Computed values

Pm-3m YZn(110) on I41/amd CaCrO4(101); r²SCAN+rVV10 (remark: this method failed a lab check: work of separation); work of separation: 3.53 J/m²